DFT results

CHCCHCCHCO/Ru(0001); r²SCAN+rVV10//rev-vdW-DF2 (remark: the same calculation in rev-vdW-DF2 missed its lab check); formation energy (against CH4(g), H2O(g) and H2(g)): 6.05 eV
OH adsorbed on the silicon-terminated (112) face of tetragonal MoSi2 already covered with 14.5 oxygen atoms per square nanometer, simulation cell of 1.24 nm² in the surface plane; RPBE//rev-vdW-DF2 (remark: the same calculation in rev-vdW-DF2 missed its lab check on clean surfaces; the surface itself rearranges; the layer rearranges into a lower form than its reference; the layer has a lower arrangement that the search missed; may include a further rebuilding of the surface); formation energy (against H2O(g) and H2(g)): -0.55 eV; change in adsorption energy from the clean surface (positive if weaker): 0.54 eV
interstitial O in amorphous InGaZnO4, at a site where it rests at charge 0 as a peroxide ion, with O bonded to Ga at 2.04 Å, Zn at 2.16 Å, In at 2.27 Å, and O bonded to Ga at 2.06 Å, Ga at 2.15 Å, In at 2.42 Å, Fermi level at the conduction band minimum, against ½O2; HSE (remark: a learned potential made the glass; not checked against measurements, and a related check on crystals missed; one site in one model); formation energy (charge 0): 0.81 eV; formation energy (charge -2): -0.79 eV
CH3C(C)CH2/Ir(111); RPBE//rev-vdW-DF2 (remark: the same calculation in rev-vdW-DF2 missed its lab check); formation energy (against CH4(g) and H2(g)): 4.11 eV
SiH3SiH2 on the (110) surface of molybdenum precovered with 4.5 N(CH3)2 species per nm², simulation cell of 1.12 nm² in the surface plane; RPBE//rev-vdW-DF2 (remark: the same calculation in rev-vdW-DF2 missed its lab check on clean surfaces; the layer rearranges into a higher form than its reference, and a lower one may exist; an adsorbed state may be short-lived); formation energy (against SiH4(g) and H2(g)): -0.13 eV; change in adsorption energy from the clean surface (positive if weaker): 1.47 eV
CH3C(C)CH2/Rh(111); optB88-vdW//rev-vdW-DF2 (remark: the same calculation in rev-vdW-DF2 missed its lab check); formation energy (against CH4(g) and H2(g)): 2.99 eV
CH2N(CH2)CH2C(CH2)O/Cu(111); r²SCAN+rVV10//rev-vdW-DF2 (remark: the same calculation in rev-vdW-DF2 missed its lab check); formation energy (against CH4(g), H2O(g), NH3(g) and H2(g)): 7.18 eV